* Ru diffusion along the coincidence interface of Mo(001) with TiN(001), 8:9 coincidence cell, rotation angle 45°, TiN strained by -0.7% and -0.7%: r2SCAN (remark: this method missed its lab check; an idealized interface) segregation energy from its most stable site in bulk Mo (negative if bound) -2.03 eV
* C diffusion along the Σ5 (210)[001] symmetric tilt grain boundary in bcc Mo: RPBE (remark: the same calculation in r2SCAN missed its lab check) segregation energy from its most stable site in bulk Mo (negative if bound) -2.10 eV